DFT results

formula & symmetry & system & method & remark & surface energy per unit area [J/m²] \\
\hline
BaCaCdAs$_2$(100) surface & Cmc2$_1$, No. 36 & film thickness 4.4 Å & HSE06 & - & 0.71 \\
Zr$_2$AgIn(110) surface & P4/mmm, No. 123 & film thickness 8.8 Å & vdW-DF-C09 & doubtful: it includes the strain energy of another functional's geometry & 1.81 \\
Pb$_2$CdS$_3$(100) surface & Imm2, No. 44 & film thickness 8.4 Å & r2SCAN & - & 0.27 \\
SrPd$_5$Bi$_2$(001) surface & Immm, No. 71 & film thickness 5.7 Å & HSE06 & doubtful: it includes the strain energy of another functional's geometry & 0.98 \\
MgZnS$_2$(11$\bar{2}$0) surface & P3m1, No. 156 & film thickness 7.8 Å & HSE12 & doubtful: it includes the strain energy of another functional's geometry & 0.49 \\
Cr$_2$Hf$_2$C$_3$(001) surface & C2/m, No. 12 & film thickness 9.7 Å & PBEsol & - & 2.45 \\
Ca$_3$Ga$_2$Ge$_2$(010) surface & Immm, No. 71 & film thickness 8.9 Å & PBEsol & - & 1.03 \\
Hf$_2$CoCuGe$_2$(11$\bar{2}$0) surface & P3m1, No. 156 & film thickness 4.1 Å & PET-OMat-S (machine-learned potential) & - & 1.62 \\